Calculated properties

HSE06 run on Li2 Na2 O2 S2 Ti1 (C2/m), at a pressure of 8 GPa finished: computed smallest direct gap = 1.072 eV, median energy of the optical transitions = 6.024 eV
r²SCAN run on As1 Ga5 In1 Sb5 (P3m1), +2.4% strain applied along the [0001] axis (remark: doubtful: the gap is so narrow that the bands may be crossed or inverted) finished: computed band gap = 0.07 eV
r²SCAN run on Ni7PtSn8 (P-3m1), -1.5% uniaxial strain along [1-100] finished: volume = 17.4 Å³ per atom
PBEsol run on MgV2O6 (C2/m) finished: mean distance from the Mg site to its 6 nearest neighbours = 2.128 Å
rSCAN run on Al1 Ga1 Se2 (I4/mcm) finished: volume = 23.6 Å³ per atom
rev-vdW-DF2 run on Mo2 Re2 S7 Se1 (P3m1), at a pressure of 2 GPa finished: density of states within about 0.4 eV of the Fermi level = 0.467 states/eV per atom
PBEsol+DMFT run on Au1 Co1 Cu4 (Pmmm) finished: largest lasting moment of a d shell in the paramagnet = 1.280 μB, largest instantaneous moment of a d shell = 1.702 μB, mass enhancement of the quasiparticles = 3.578
rVV10 run on C8H6N2O2S4 (P-1) finished: electron effective mass = 0.92 electron masses
r²SCAN run on LiMgSc8Cd2Zn4 (P2/m) finished: lattice constant a = 8.406 Å, lattice constant b = 4.833 Å, lattice constant c = 8.443 Å, density = 4.513 g/cm³, mean distance to the nearest neighbour = 2.913 Å, β of the conventional cell = 109.8 °
v2-sregTM run on Pt3 Se1 (Cmcm), at a pressure of 12 GPa finished: density of states within about 0.2 eV of the Fermi level = 0.664 states/eV per atom
HSE06 run on Cr1 N1 Ti1 (P4/nmm) finished: bulk modulus = 293 GPa
optB86b-vdW run on FeB-type ZrGe, at a pressure of 2 GPa finished: volume = 18.6 Å³ per atom